HfPtS$_4$ (P2/m), under uniaxial strain of +1% in the [100] direction by PBE+D3(BJ) → lowest Γ-point phonon frequency excluding acoustic modes (imaginary reported as negative) -84.09 cm^-1
SnPt$_3$S$_2$Se$_6$, freestanding sheet, uniaxial Δa/a$_0$ = +0.8%, with a the shortest lattice vector by GGA-PBE → a-axis length 3.758 Å, lattice parameter b 12.85 Å, average nearest-neighbor distance 2.492 Å, thickness excluding van der Waals radii 3.099 Å, shortest Se nearest-neighbour distance 2.525 Å, largest Se–ligand distance in the first coordination shell 2.727 Å
TiSnSe$_4$, freestanding sheet by LDA (VWN) → calculated band gap 0.00 eV
HgF2 (Fm-3m) by GW (G0W0@PBE) → calculated direct gap E$_g$,dir 2.531 eV